First-principles data

With r²SCAN+rVV10, we obtain for Al(110) deposited on NdRhO₃(001) (remark: this method failed a lab check: work of separation) an ideal work of separation of 3.19 J/m2. Calculations on As₂Te₃(001) deposited on cubic ZrO₂(111) with r²SCAN+rVV10 yield an ideal work of separation of 0.352 J/m2, a shortest nearest-neighbor distance across the interface of 1.83 angstrom and an interfacial dipole of 0.208 eV. With r²SCAN+rVV10, we obtain for ZnSe(110) deposited on Bi₂Se₃(0001), coincidence cell 2 an ideal work of separation of 0.199 J/m2, a shortest nearest-neighbor distance across the interface of 3.37 angstrom and an interfacial dipole of -0.0351 eV. Calculations on Fm-3m BaF2(110) on Pnma LaGaO3(001) with r²SCAN+rVV10 yield an ideal work of separation of 0.825 J/m2, a shortest nearest-neighbor distance across the interface of 1.99 angstrom and an interfacial dipole of -2.24 eV. Calculations on SnO(001) deposited on GaP(100) with r²SCAN+rVV10 yield an ideal work of separation of 0.663 J/m2, a shortest nearest-neighbor distance across the interface of 2.83 angstrom and an interfacial dipole of -0.946 eV. With r²SCAN+rVV10, we obtain for Se(101̄0) deposited on BAsO₄(100) an ideal work of separation of 0.162 J/m2, a shortest nearest-neighbor distance across the interface of 2.80 angstrom and an interfacial dipole of -0.00880 eV. With r²SCAN+rVV10, we obtain for a Mo(110)/In₂O₃(110) (bixbyite type) stack (remark: this method failed a lab check: a work of adhesion's change between two substrates) an ideal work of separation of 2.50 J/m2, a W_adh (upper limit 2 × metal surface energy) of 2.50 J/m2 and a contact angle of 105 °. Calculations on Fm-3m NaCl(100) on Pnma YScO3(001), fit 2 with r²SCAN+rVV10 yield an ideal work of separation of 0.591 J/m2, a shortest nearest-neighbor distance across the interface of 2.30 angstrom and an interfacial dipole of -1.26 eV. With r²SCAN+rVV10, we obtain for InN(112̄0) deposited on LiH(100) an ideal work of separation of 0.935 J/m2, a shortest nearest-neighbor distance across the interface of 1.91 angstrom and an interfacial dipole of 0.994 eV. Calculations on a Ni(111)/In₂O₃(110) (bixbyite type) stack with r²SCAN+rVV10 (remark: this method failed a lab check: a work of adhesion's change between two substrates) yield an ideal work of separation of 1.99 J/m2, a W_adh (upper limit 2 × metal surface energy) of 1.99 J/m2 and a contact angle of 101 °. Calculations on P42/nmc ZrO2(101) on P21/m V2O5(001) with r²SCAN+rVV10 yield an ideal work of separation of 0.510 J/m2, a shortest nearest-neighbor distance across the interface of 2.32 angstrom and an interfacial dipole of 0.0733 eV. Calculations on Fm-3m Ac(110) on F-43m BAs(110), fit 3 with r²SCAN+rVV10 (remark: this method failed a lab check: work of separation) yield an ideal work of separation of 1.87 J/m2. With r²SCAN+rVV10, we obtain for MgBr₂(0001) deposited on NaNO₃(0001) an ideal work of separation of 0.124 J/m2, a shortest nearest-neighbor distance across the interface of 3.22 angstrom and an interfacial dipole of 0.137 eV. With r²SCAN+rVV10, we obtain for SiO₂(001) (P4₁2₁2) deposited on SnO₂(100) an ideal work of separation of 2.05 J/m2, a shortest nearest-neighbor distance across the interface of 1.67 angstrom and an interfacial dipole of 3.73 eV. Calculations on IrO₂(100) deposited on MgSb₂O₆(100) with r²SCAN+rVV10 (remark: this method failed a lab check: work of separation) yield an ideal work of separation of 3.97 J/m2. With r²SCAN+rVV10, we obtain for RbF(100) deposited on PtP₂(100) an ideal work of separation of 0.229 J/m2, a shortest nearest-neighbor distance across the interface of 3.34 angstrom and an interfacial dipole of -0.535 eV. With r²SCAN+rVV10, we obtain for Ru(101̄1) deposited on cubic C(110), coincidence cell 2 (remark: this method failed a lab check: work of separation) an ideal work of separation of 5.34 J/m2. Calculations on GaP(110) deposited on MoO₃(100) with r²SCAN+rVV10 yield an ideal work of separation of 0.539 J/m2, a shortest nearest-neighbor distance across the interface of 1.63 angstrom and an interfacial dipole of -1.52 eV. With r²SCAN+rVV10, we obtain for F-43m ZnS(110) on I-42d AgAlS2(110) an ideal work of separation of 0.520 J/m2, a shortest nearest-neighbor distance across the interface of 2.28 angstrom and an interfacial dipole of -0.640 eV. With r²SCAN+rVV10, we obtain for a Sn(100)/N-ended ε-Fe2N-type Ta₂N(0001) stack an ideal work of separation of 0.930 J/m2, a W_adh (upper limit 2 × metal surface energy) of 0.928 J/m2 and an interface spacing of 2.03 angstrom. Calculations on Nb₂O₅(100) deposited on ZrSe₃(001) with r²SCAN+rVV10 yield an ideal work of separation of 0.343 J/m2, a shortest nearest-neighbor distance across the interface of 3.14 angstrom and an interfacial dipole of 0.396 eV. With r²SCAN+rVV10, we obtain for ZnTe(110) deposited on rhombohedral LaAlO₃(112̄0) an ideal work of separation of 0.693 J/m2, a shortest nearest-neighbor distance across the interface of 1.97 angstrom and an interfacial dipole of 0.899 eV. With r²SCAN+rVV10, we obtain for KMgF₃(110) deposited on trigonal Si₃N₄(101̄0) an ideal work of separation of 2.18 J/m2, a shortest nearest-neighbor distance across the interface of 1.63 angstrom and an interfacial dipole of -1.72 eV. With r²SCAN+rVV10, we obtain for Cr₅B₃(101) deposited on ZnSnP₂(100) (remark: this method failed a lab check: work of separation) an ideal work of separation of 3.03 J/m2.